DFT results

At the PBEsol level, Sc$_2$S$_2$Se in Immm shows a formation energy of -1.9 eV per atom. At the HSE06 level, the (001) Ni$_6$AuZn$_5$ surface in P2/m (slab thickness = 6.2 Å) shows a computed band gap of 0.0 eV. According to HISS, Cd substituting for Cu (site 2 of 5) in Co3Ag4Cu5 in P3m1 (20% Cd) (remark: doubtful) has a net spin moment of the cell of 6.644 μB. At the MS0 level, Ge substituting for Te in ZnTe in F-43m (1 in 16) (remark: doubtful) shows a net spin moment of the cell of 0.250 μB and a largest spin moment on one atom of 0.047 μB. According to r2SCAN, a substitutional Ni impurity at the Co site ($\mathrm{Ni_{Co}}$) in RuCo$_2$PtAl$_4$ in C2/m (sublattice concentration 1/8) has a density of states within about 0.4 eV of the Fermi level of 0.329 states/eV per atom. According to r2SCAN+D3(BJ), a substitutional Zn impurity at the Ga site ($\mathrm{Zn_{Ga}}$) (site 2 of 8) in Ga$_8$Se$_5$S$_3$ in P3m1 (sublattice concentration 1/24) has a substitution energy of 0.7 eV. According to EAM (force field), W$_3$Ag in Immm (remark: doubtful: it relaxed to a cell whose proportions differ from the given one's by over 8%) has a shear modulus (Hill average) of 112.8 GPa, a Young's modulus (Hill average) of 297.5 GPa, a Poisson's ratio (Hill average) of 0.319, a longitudinal speed of sound in a polycrystal of 5.074 km/s, a transverse speed of sound in a polycrystal of 2.616 km/s and an elastic Debye temperature of 341.8 K. At the r2SCAN level, the (001) YZn$_2$Sn$_2$ surface in Cmcm (slab thickness = 8.6 Å) (remark: doubtful: it includes the strain energy of another functional's geometry) shows a surface energy of 0.9 J/m². According to r2SCAN, MnPtPd$_2$ in P4/mmm has a density of states within about 0.4 eV of the Fermi level of 0.741 states/eV per atom, a spin polarisation near the Fermi level of -6.31 % and a largest spin moment on one atom of 4.054 μB. At the PBEsol+DMFT level, Rb$_2$MgFeH$_6$ in P$\bar{3}$m1 shows a largest lasting moment of a d shell in the paramagnet of 0.000 μB and a largest instantaneous moment of a d shell of 1.243 μB. At the r2SCAN level, the (110) surface of ZrV4Ru5 in P4/mmm (8.4 Å film) shows a work function of 4.6 eV. At the PET-OMat-S (machine-learned potential) level, V4Al5 in I4/mmm shows a bulk modulus of 130 GPa. According to PBEsol, B2 TaRu has a density of states within about 0.4 eV of the Fermi level of 1.328 states/eV per atom. According to HSEsol, the (110) Ti$_3$PdNi$_2$ surface in P4/mmm (slab thickness = 7.9 Å) has a computed band gap of 0.0 eV. According to r2SCAN, the (001) MgHf$_5$Ir$_6$ surface in Immm (slab thickness = 19.6 Å) has a computed band gap of 0.0 eV. According to BEEF-vdW, the (100) U$_2$Ni$_2$Sn surface in P4/mbm (slab thickness = 13.3 Å) has a magnetic moment of 0.5 μB per atom. At the r2SCAN level, Y2Sc2GeBiTe2 in P2/m shows a volume of 27 Å³ per atom. According to MS1, CaSe in P6$_3$/mmc has a volume of 33 Å³ per atom. According to PBEsol, Hf substituting for Nb in ZrNb3O6 in R-3 (1 in 12) has a net spin moment of the cell of 1 μB and a largest spin moment on one atom of 0.104 μB. At the r2SCAN level, Pd$_3$AuSb$_8$ in R$\bar{3}$ shows a formation energy of -0.3 eV per atom. According to SOGGA11, RbKPtTe$_2$ in Imm2 has a bulk modulus of 17 GPa. According to AM05, LaCN2Cl in P21/m has a computed band gap of 3.3 eV. According to SOGGA11, Sc$_3$CoIn$_3$Ge$_2$ in P31m has a density of states within about 0.4 eV of the Fermi level of 0.467 states/eV per atom. At the LDA+U level, In substituting for V in scheelite-type YVO4 in I41/a (1 in 4) shows a net spin moment of the cell of 2 μB and a largest spin moment on one atom of 0.540 μB. At the r2SCAN+SOC level, ZrTa$_3$Al$_2$C$_2$ in P3m1 shows a density of states within about 0.2 eV of the Fermi level of 0.314 states/eV per atom. At the TASK level, a substitutional Mg impurity at the Ga site ($\mathrm{Mg_{Ga}}$) (site 7 of 7) in Ga$_7$P$_4$As$_3$ in Cm (sublattice concentration 1/14) shows a computed widest gap near the Fermi level of 2.009 eV and a computed gap between filled and empty levels of 0.000 eV. According to N12-SX, YS$_2$ in C2/m has a computed widest gap near the Fermi level of 3.006 eV and a computed gap between filled and empty levels of 3.006 eV. According to r2SCAN, the (100) Pd$_7$Au$_5$ surface in C2/m (slab thickness = 6.4 Å) (remark: doubtful: the average over energy may be far from the value at the Fermi level itself, and can even change the other way) has a density of states within about 0.2 eV of the Fermi level of 1.351 states/eV per atom. According to r2SCAN+D3(BJ), a 2D sheet of NbMo$_2$Se$_4$Te$_2$ in Cm (1-layer slab) has a cleavage energy of 0.4 J/m². At the LDA level, the (110) TiV$_2$Cr surface in P4/mmm (slab thickness = 4.1 Å) (remark: doubtful: it includes the strain energy of another functional's geometry) shows a surface energy of 2.6 J/m². According to HSE06, the (001) surface of Na3NbSe4 in I-43m (11.0 Å film) has an electron affinity of 4.1 eV. According to r2SCAN, the (001) TaV$_2$N surface in C2/m (slab thickness = 8.4 Å) (remark: doubtful) has a density of states within about 0.2 eV of the Fermi level of 0.568 states/eV per atom, a spin polarisation near the Fermi level of -4.93 % and a largest spin moment on one atom of 2.183 μB.